[r2SCAN+rVV10] AcH₂Br (space group P3̄m1, #164): electron band mass = 1.20 m_e
[r2SCAN+rVV10] Rb3Pb2USe6 (space group C2/m): electron band mass = 13.00 m_e
[DFT (r2SCAN)] AcTiO3Cl (space group C2/m): electron band mass = 12.00 m_e
[DFT (r2SCAN)] SrZn₃Ti₄O₁₂ (space group Im3̄, #204): electron band mass = 1.00 m_e
[r2SCAN+rVV10] Na₂LiTlCl₄ (space group Cmcm, #63): electron band mass = 1.20 m_e
[r2SCAN+U] LiAgNiF₄ (space group Imma, #74): electron band mass = 0.63 m_e
[r2SCAN+U] Sr₄AlMoO₈ (space group Cmmm, #65): electron band mass = 1.30 m_e
[r2SCAN+U] KY₂MnO₅ (space group Immm, #71): electron band mass = 1.00 m_e
[r2SCAN+rVV10] C8H8Cl2O6 (space group P21/c): electron band mass = 5.00 m_e
[DFT (r2SCAN)] Cs₄EuMg₃F₁₂ (space group R3̄m, #166): electron band mass = 0.47 m_e
[r2SCAN+rVV10] TbHoO₂Br₂ (space group P4mm, #99): electron band mass = 0.58 m_e
[DFT (r2SCAN)] FrPN₂ (space group C2/c, #15): electron band mass = 0.37 m_e
[DFT (r2SCAN)] Na₂AgP₂O₇ (space group C2/c, #15): electron band mass = 38.00 m_e
[r2SCAN+rVV10] C₈H₂₂I₆N₂ (space group P1̄, #2): electron band mass = 2.20 m_e
[DFT (r2SCAN)] Na₂Hg(HF₂)F₄ (space group Pnnm, #58): electron band mass = 20.00 m_e
[DFT (r2SCAN)] Na2Li2ZrSe4 (space group C2/m): electron band mass = 0.53 m_e
[DFT (r2SCAN)] Na₂LaSbS₄ (space group Imma, #74): electron band mass = 0.41 m_e
[r2SCAN+rVV10] CsErTa₆Cl₁₈ (space group P3̄1c, #163): electron band mass = 9.70 m_e
[r2SCAN+rVV10] C₆H₆LiNO₄ (space group P2₁/c, #14): electron band mass = 3.80 m_e
[DFT (r2SCAN)] Ca4Al6O13 (space group I-43m): electron band mass = 0.48 m_e
[DFT (r2SCAN)] CaNb2O6 (space group P-31m): electron band mass = 6.30 m_e
[r2SCAN+U] SrMnF6 (space group R-3m): electron band mass = 3.70 m_e
[r2SCAN+U] Mn₂P₄O₁₃ (space group P2₁/c, #14): electron band mass = 34.00 m_e
[DFT (r2SCAN)] Li3YS3 (space group R-3): electron band mass = 1.30 m_e
[DFT (r2SCAN)] Ba₆Rh₅O₁₅ (space group R32, #155): electron band mass = 22.00 m_e
[DFT (r2SCAN)] BaMnSi₂S₆ (space group C2/c, #15): electron band mass = 1.60 m_e
[r2SCAN+rVV10] C₃H₉AsN₆O₄ (space group P1̄, #2): electron band mass = 1.20 m_e
[DFT (r2SCAN)] RbPO₃ (space group P2₁/c, #14): electron band mass = 0.53 m_e
[r2SCAN+rVV10] Al₄SnSe₇ (space group Pc, #7): electron band mass = 0.63 m_e
[r2SCAN+rVV10] Ag(NO₃)₂ (space group P2₁/c, #14): electron band mass = 3.20 m_e
[DFT (r2SCAN)] RbLiOs2O8 (space group C2/m): electron band mass = 5.30 m_e
[r2SCAN+U] K2Cr2SnO6 (space group C2/m): electron band mass = 2.50 m_e